compound; case; functional; remark; est. post-escape outward K.E. of F₃Si (recoil energy 4.66 eV) [eV]
HF-treated Si(111) (starting termination of one H per top Si, uptake of 3.5 HF per nm²); recoil ejection of F from the surface, F bonded to 1 surface Si atom and 0.28 Å lower than the highest atom, initial velocity along the outward normal, 1.15 nm² supercell, T = 0 K; r²SCAN molecular dynamics; "not checked against measurements; may be off, as the trajectory didn't conserve energy well"; 0.01